## Zr6NiBi2 (space group P-62m)
PBEsol results
formation energy: -0.43 eV per atom

## AgCdSbS4 (space group C2), C2 ordering
EV93 results
harmonic average of the effective mass of holes over crystal directions: 2.069 m_e

## Cs3SbO4 (space group Imm2)
HSE06+BSE results
binding energy of the first direct exciton: 1.654 eV
optical gap (lowest bright exciton): 3.351 eV
refractive index at 589 nm including excitonic effects: 1.813

## MnCuCo4Sn2 (space group P4/mmm)
PBEsol results
net spin moment: 0.67 μB/atom

## Zr4NiGa (space group P4/mcc), at p = 6 GPa
PET-OMat-S (machine-learned potential) results
cell volume per atom: 18.4 Å³ per atom

## ordered HgS0.75Te0.125Se0.125 (space group Pm)
PBEsol+D3 results
computed bandgap: 0.00 eV

## BaPd5 (space group P6/mmm)
PET-OMat-S (machine-learned potential) results
cell volume per atom: 19.9 Å³ per atom

## Sr5CaCd4 (space group P4/mmm), -1% biaxial strain in the (001) plane
PBEsol results
computed bandgap: 0.00 eV

## PtGe4 (space group P3_121)
BEEF-vdW results
formation energy: -0.07 eV per atom

## Hf2WSi3C6 (space group P3m1)
r2SCAN results
cell volume per atom: 12.6 Å³ per atom

## Mn6Te5S (space group R3), -0.8% uniaxial strain along [11-20]
LDA results
maximum spin magnetic moment on a single atom: 4.229 μB

## La2YAg3O6 (space group C2/m)
PBEsol results
computed bandgap: 2.88 eV